* monoclinic Hf$_{2}$O$_{3}$Se (P2$_{1}$): r2SCAN+rVV10 density 9.12 g cm⁻³, energy above the convex hull of competing phases 152 meV atom⁻¹, energy of cohesion 7.24 eV atom⁻¹
* tetragonal Ba$_{4}$Bi$_{3}$F$_{4}$ (I4/mmm): r2SCAN+rVV10 E$_{form}$ -2.7 eV atom⁻¹